Simulation summary

a single Na adatom on bare MgO(100) by r2SCAN+rVV10 → nearest-neighbour distance to O at the preferred adsorption site 2.45 angstrom, adatom height at the lowest-energy site, relative to the outermost atom of the clean surface 2.56 angstrom, atoms-in-molecules (AIM) charge at the lowest-energy site 0.22 e, magnitude of the Hirshfeld atomic spin population N↑ − N↓ of the adatom at the minimum-energy site 0.63 μB